First-principles data

| Compound | Space group | Functional | Result | observed |
|---|---|---|---|---|
| Si: the Si(001) surface with 1 B, 1 Cl and 4 H added, structure 7bedd4 | - | r2SCAN | energy from the start -0.37 eV | - |
| cubic BaPb3 | Pm-3m | r²SCAN+rVV10 | formation energy -0.48 eV/atom | BaPb3 (R-3m): formation enthalpy -42 kcal/mol (298 K) |